Computed values

initially adsorbate-free Mo(110) slab with Br added at an areal density of 3.6 nm⁻², recoil ejection of MoBr from the surface, MoBr kicked as a unit along the outward surface normal, shared ligands included, bound by 10 Mo-Mo and 2 Br-Mo bonds, Mo 2.07 Å below the topmost atom, 0.84 nm² supercell, T = 0 K, one 9.744 eV recoil trajectory | r²SCAN molecular dynamics | kinetic energy of MoBr along the surface normal at t = 169.7 fs: 1.07 eV | kinetic energy of MoBr along the surface normal at t = 229.36 fs: 0.45 eV | kinetic energy of MoBr along the surface normal at t = 313.36 fs: 0.22 eV